With hybrid DFT (HSE06), we obtain for Mg2HfPt3 in P-3m1 (remark: doubtful: it includes the strain energy of another functional's geometry) an enthalpy of formation of -1.05 eV/atom.